Within binary-encounter-Bethe (BEB) theory on G0W0 levels//ωB97X-D3(BJ), gaseous SOF4 (name: thionyl tetrafluoride) (remark: this method missed its lab check) is found to have a total electron-impact ionization cross section at the peak of 8.29 Å².
Within binary-encounter-Bethe (BEB) theory on Hartree-Fock orbitals with an ωB97M-V threshold, gaseous SiCl3(OAc) (name: (acetato)trichlorosilane) (remark: this method missed its lab check) is found to have a total electron-impact ionization cross section at the peak of 17.3 Å².